formula; symmetry; system; method; electron work function [eV]
Sr2Ga3; Fdd2; (100) surface, 7.8 Å film; PBEsol; 2.62
AuCu2Zn; -; (110) film, about 9 Å thick ({101} on the underlying tetragonal axes); LDA; 5.19
TiAgAl2; P4mm; (110) surface, 6.3 Å film; LDA; 4.34
PtAu3; P-6m2; (11-20) surface, 8.4 Å film; PBEsol; 5.15
ScAl2; P6_3/mmc; (10-10) surface, 9.2 Å film; MVS; 3.76
Hf6N5; C2/m; (110) surface, 13.7 Å film; r2SCAN+rVV10; 3.73
Au4Cu5Zn; C2/m; (010) surface, 7.7 Å film; BLYP; 4.29
SrPd4Si4; -; (100) film, about 8 Å thick (on the ordered crystal's own axes), with Cu for the outermost Pd; r²SCAN; 4.31
MoPd3; R-3m; (10-10) surface, 7.9 Å film; HISS; 4.65
ZrTaSi; -; (001) film, about 7 Å thick (on the ordered crystal's own axes); HSE06; 3.08
Zr5NbC5; C2/m; (100) surface, 9.8 Å film; HSE06; 3.25
RbPdF6; R-3m; (11-20) surface, 7.7 Å film; HSE06; 9.98
Mg2YGa4; C2/c; (001) surface, 8.7 Å film; r²SCAN; 3.87
BaCu2Si; Pmmn; (100) surface, 6.2 Å film; r²SCAN; 3.10
Zr2Co2Sn; Cmmm; (100) surface, 7.7 Å film; v2-sregTM; 4.00
Ti2As; Pnma; (001) surface, 4.1 Å film; r²SCAN; 4.04